Computed values

At the DFT-PBE level, InHF2 (P4/mmm) shows a theoretical widest band gap in the vicinity of the Fermi level of 0.954 eV and a theoretical occupied-unoccupied gap of 0.954 eV. According to DFT (LDA), the In_{Al}^{0} defect in ordered InGa0.5Al0.5O3 (R3) (40 atoms per supercell) has a theoretical widest band gap in the vicinity of the Fermi level of 1.750 eV and a theoretical occupied-unoccupied gap of 1.750 eV. At the HSE06@PBE level, Al4SiO8 (C2/m) shows a theoretical widest band gap in the vicinity of the Fermi level of 6.257 eV and a theoretical occupied-unoccupied gap of 6.257 eV. In experiments on Al4SiO8 (mullite, Pbam), the band gap is 7.7 eV (single crystal, electron energy loss). According to DFT-PBEsol, a neutral Ge-on-Si antisite (site 3 of 5) in GeSi2 (Cm) (36-atom cell) has a theoretical widest band gap in the vicinity of the Fermi level of 0.425 eV and a theoretical occupied-unoccupied gap of 0.425 eV. At the WC level, the C_{N} defect (site 1 of 2) in beta-silicon nitride (1 out of 16) shows a theoretical widest band gap in the vicinity of the Fermi level of 2.449 eV and a theoretical occupied-unoccupied gap of 0.257 eV. In the lab, undoped Si3N4 (amorphous) shows a band gap of 5.0 eV (298 K). At the DFT-r2SCAN level, the O_{Cl} defect in CsCl-type potassium chloride (1 out of 16) shows a theoretical widest band gap in the vicinity of the Fermi level of 4.371 eV and a theoretical occupied-unoccupied gap of 0.000 eV. In the lab, undoped KCl (Fm-3m) shows a band gap of 8.68 eV (from Wannier series limit, n=1 and 2 lines, optical exciton series). According to DFT (LDA), the Hg_{In} defect (site 1 of 2) in InGaAlN3 (P3m1) (1 out of 6) has a theoretical widest band gap in the vicinity of the Fermi level of 0.550 eV and a theoretical occupied-unoccupied gap of 0.000 eV. According to DFT-PBEsol, the Si_{Ge}^{0} defect in zinc-blende Si0.5Ge0.5 (32 atoms per supercell) has a theoretical widest band gap in the vicinity of the Fermi level of 0.489 eV and a theoretical occupied-unoccupied gap of 0.489 eV. In experiments on Si0.5Ge0.5 (alloy, amorphous), the optical gap is 1.45 eV (film, hydrogenated a-Si,Ge:H, about 50 at.% Ge, glow discharge, Tauc plot).